Simulation summary

CdHg2STe2(100) (Cmc21), t_film = 13.3 Å
functional: Stillinger-Weber (force field)
surface formation energy: 0.45 J m-2

RuPdGeSi (Pmn21), (010) surface, 11.3 Å film
functional: LAK
remark: doubtful: it includes the strain energy of another functional's geometry
surface formation energy: 1.69 J m-2

LaYSc2O6(110) (Pmn21), t_film = 9.3 Å
functional: MACE-MPA-0 (machine-learned potential)
surface formation energy: 1.68 J m-2

PdGa3Sn (P21/m), (010) surface, 5.8 Å film
functional: DFT (LDA)
remark: doubtful: it includes the strain energy of another functional's geometry
surface formation energy: 0.93 J m-2

Cr3Pd7(110) (C2/m), t_film = 14.9 Å
functional: DFT-PBEsol
remark: not the ground state
surface formation energy: 2.06 J m-2

In5AlAs6(10-10) (P31m), t_film = 6.4 Å
functional: hybrid DFT (HSE06)
surface formation energy: 0.53 J m-2

delta-manganese orthogermanate(010), t_film = 9.3 Å
functional: hybrid DFT (HSE06)
remark: not the ground state
surface formation energy: 1.05 J m-2

K2CdGeSe4(001) (I-42m), t_film = 13.6 Å
functional: DFT-PBEsol
surface formation energy: 0.71 J m-2

W3B2 (P4/mbm), (101) surface, 7.0 Å film
functional: hybrid DFT (HSE06)
remark: doubtful: it includes the strain energy of another functional's geometry
surface formation energy: 3.64 J m-2

Rb2KRhCl6(10-10) (P-3m1), t_film = 12.1 Å
functional: PET-OMat-S+D3(BJ) (machine-learned potential)
surface formation energy: 0.16 J m-2

BaIrPdO6(11-20) (P312), t_film = 7.8 Å
functional: DFT (r2SCAN)
remark: doubtful: it includes the strain energy of another functional's geometry
surface formation energy: 1.15 J m-2

SrPdZnGe2(100) (I-4m2), t_film = 4.3 Å
functional: r2SCAN+SOC
surface formation energy: 0.95 J m-2

Zr4ZnIn(010) (C2/m), t_film = 7.8 Å
functional: vdW-DF-C09
remark: doubtful: it includes the strain energy of another functional's geometry
surface formation energy: 1.97 J m-2

Zr6FeCo5(010) (Cmmm), t_film = 13.3 Å
functional: HISS
remark: doubtful: it includes the strain energy of another functional's geometry
surface formation energy: 2.19 J m-2

Ba2OHI(100) (C2/m), t_film = 6.1 Å
functional: HISS
remark: doubtful: it includes the strain energy of another functional's geometry
surface formation energy: 0.32 J m-2

YPdAl(001) (Pnma), t_film = 7.7 Å
functional: DFT (r2SCAN)
surface formation energy: 1.52 J m-2

GaAl2N3 (P31m), (10-10) surface, 4.7 Å film
functional: SevenNet-l3i5 (machine-learned potential)
surface formation energy: 2.00 J m-2

YSc2S3(10-10) (P-3m1), t_film = 12.9 Å
functional: DFT-PBEsol
surface formation energy: 1.34 J m-2

YbNi4As2(001) (P42/mnm), t_film = 7.4 Å
functional: r2SCAN+rVV10
remark: doubtful: it includes the strain energy of another functional's geometry
surface formation energy: 1.93 J m-2

silver(311) (Fm-3m), t_film = 4.9 Å
functional: PBEsol+D3(BJ)
remark: doubtful: it includes the strain energy of another functional's geometry
surface formation energy: 1.76 J m-2
lab value: Ag (Fm-3m): mean surface energy 1.14 J/m²

Pd4Au3(010) (Immm), t_film = 9.9 Å
functional: HISS
remark: doubtful: it includes the strain energy of another functional's geometry
surface formation energy: 1.35 J m-2

CaWF6(110) (Fm-3m), t_film = 8.9 Å
functional: TM
remark: doubtful: it includes the strain energy of another functional's geometry
surface formation energy: 0.51 J m-2

clinopyroxene cobalt metagermanate(001), t_film = 4.9 Å
functional: DFT (r2SCAN)
surface formation energy: 1.06 J m-2

Sc4Rh5In(101) (P4/mmm), t_film = 12.6 Å
functional: HISS
remark: doubtful: it includes the strain energy of another functional's geometry
surface formation energy: 2.28 J m-2